DFT results

Calculations on HfCl4 adsorbed on a full inhibitor layer of butanoic acid (bound by nPrCOOH + OH* → C4H7O2* + H2O; 5.0 per nm²) on amorphous HfO2 with 6.7 OH per nm² (1.19 nm² cell) with r²SCAN+rVV10 (remark: not checked against measurements; one patch of a glass that a learned potential made) yield a molecular adsorption energy (negative if bound) of -0.46 eV.

With RPBE//r²SCAN+rVV10, we obtain for MoO2Cl2 adsorbed on W(110) with a (2×1) array of threefold-coordinated O adatoms at a coverage of 0.5 ML (1.13 nm² cell) (remark: not checked against measurements; a bond of the adsorbed molecule is much longer than in the gas) a molecular adsorption energy (negative if bound) of -0.11 eV.

Calculations on the reaction Mo(PhEt)2 → Mo(PhEt)* + PhEt (Mo(PhEt)2 = bis(ethylbenzene)molybdenum) on bare amorphous Al2O3 (1.11 nm² cell, gas at 10 Pa) with transition-state theory on HSE06-D3(BJ)//r²SCAN+rVV10 (remark: r2SCAN+rVV10 missed its lab check on sticking probabilities; a lower path may exist; crowded by its periodic images; from a constrained structure, not a true saddle; includes a rearrangement of the surface; one patch of a glass that a learned potential made; with estimated vibrations) yield a Arrhenius activation energy of the reaction from the adsorbed state (250 °C) of 1.27 eV and a log10 of the rate constant of the reaction from the adsorbed state in s⁻¹ (250 °C) of -1.2.

Calculations on the reaction C6H9* + H2O → BuCCH + OH* at a full inhibitor layer of 1-hexyne (bound by BuCCH → C6H9* + ½ H2; 6.3 per nm²) on bare Ru(0001) (1.57 nm² cell, gas at 10 Pa) with transition-state theory on r²SCAN+rVV10 (remark: this method missed its lab check on layers' densities and losses; other bonds change too) yield a Arrhenius activation energy of desorption of the gaseous product (250 °C) of 1.85 eV, a log10 of the prefactor of desorption of the gaseous product in s⁻¹ (250 °C) of 20.1 and a log10 of the rate constant of desorption of the gaseous product in s⁻¹ (250 °C) of 2.3.

With optB88-vdW//r²SCAN+rVV10, we obtain for an inhibitor layer of CF3C2H4SH (bound by CF3C2H4SH → C3H4SF3* + ½ H2) on bare Cu(111) (1.48 nm² cell) (remark: r2SCAN+rVV10 missed its lab check on layers' densities and losses) a reaction energy per added molecule (from 0 to 0.7 per nm²) of -1.13 eV.

Calculations on H2 adsorbed on amorphous MoO3 with 4.1 OH per nm² (a model of molybdenum's native oxide), carrying the product of Mo(cht)(CO)3 → Mo(cht)(CO)2* + CO (1.46 nm² cell, gas at 10 Pa) with transition-state theory on r²SCAN+rVV10 (remark: not checked against measurements; one patch of a glass that a learned potential made; the precursor's own reaction is doubtful; the reference surface relaxed to a lower form) yield a log10 of the equilibrium fractional coverage by the intact molecule, ignoring reactions (250 °C) of -5.6.

With transition-state theory on rev-vdW-DF2//r²SCAN+rVV10, we obtain for the reaction [C4H9S]* + TiBr4 → Br* + [C4H9S]TiBr3 at a full inhibitor layer of butanethiol (bound by BuSH → C4H9S* + ½ H2; 5.6 per nm²) on bare TiN(100) (1.78 nm² cell, gas at 10 Pa) (remark: not checked against measurements; a higher saddle may lie on the way; from a constrained structure, not a true saddle; the reference layer relaxed to a lower form; the top may be a constrained point on the way into the layer; with estimated vibrations) a Arrhenius activation energy of the reaction from the adsorbed state (400 °C) of 3.21 eV, a log10 of the rate constant of the reaction from the adsorbed state in s⁻¹ (400 °C) of -12.0 and a log10 of the reaction probability per collision (400 °C) of -27.2.

With r²SCAN+rVV10, we obtain for bis(ethylcyclopentadienyl)ruthenium adsorbed on a full inhibitor layer of (tert-butyl)(dimethylamino)dimethylsilane (bound by SiMe2(tBu)(NMe2) + H* → SiC6H15* + C2H7N; 2.1 per nm²) on amorphous SiO2 film surface with an areal OH density of 4.1/nm² (1.45 nm² cell) (remark: not checked against measurements; one patch of a glass that a learned potential made; the slab has a lower form) a molecular adsorption energy (negative if bound) of -0.81 eV.

With transition-state theory on HSE06-D3(BJ)//r²SCAN+rVV10, we obtain for the reaction C8H18O3P* + H2 → OctPO3H2 + H* at a full inhibitor layer of octylphosphonic acid (bound by OctPO3H2 + NH2* → PC8H18O3* + NH3; 4.3 per nm²) on amorphous Si3N4 film surface with NH2 and NH site densities of 4.3 and 4.3 nm⁻², respectively (1.16 nm² cell, gas at 10 Pa) (remark: r2SCAN+rVV10 missed its lab check on layers' densities and losses; its edge-sharing tetrahedra may be unusually reactive; one patch of a glass that a learned potential made; the slab has a lower form) a log10 of the reverse rate constant in s⁻¹ (250 °C) of -1.8, a Arrhenius activation energy of desorption of the gaseous product (250 °C) of 2.11 eV, a log10 of the rate constant of desorption of the gaseous product in s⁻¹ (250 °C) of 0.4 and a log10 of the reaction probability per collision (250 °C) of -28.0.

Calculations on the reaction O-H* + Ru(cymene)(chd) → O-Ru(cymene)(chd·H)* (Ru(cymene)(chd) = (1,3-cyclohexadiene)(p-cymene)ruthenium) on native oxide of Co metal (wurtzite CoO(0001) model, 5.7 bridging OH groups per nm²) (1.40 nm² cell, gas at 10 Pa) with transition-state theory on optB88-vdW//r²SCAN+rVV10 (remark: r2SCAN+rVV10 missed its lab check on sticking probabilities; a lower path may exist; this method nearly closes the oxide's gap) yield a log10 of the rate constant of the reaction from the adsorbed state in s⁻¹ (250 °C) of 3.2.

Calculations on the reaction O-H* + Ti(NMe2)4 → O-Ti(NMe2)3* + HNMe2 (Ti(NMe2)4 = tetrakis(dimethylamido)titanium) on disordered RuO2 layer on Ru(0001), with 3.8 OH per nm² (a model of ruthenium's native oxide) (1.57 nm² cell) with r²SCAN+rVV10 (remark: its electronic state is in doubt; one patch of a glass that a learned potential made) yield a length of the new Ti-O bond in the product of 1.81 Å.

Calculations on an inhibitor layer of 1-hexene (bound by BuCHCH2 → BuCHCH2*) on clean Mo(110) (1.54 nm² cell, 0.7 molecules per nm²) with r²SCAN+rVV10 (remark: another form of the layer is likelier) yield a mean length of the C-Mo bonds to the surface of 2.39 Å, a mean Bader charge of a molecule's largest adsorbed fragment of -0.86 e and a change in the cell's dipole moment from the uninhibited surface (positive if its positive end points outward) of 0.52 e Å.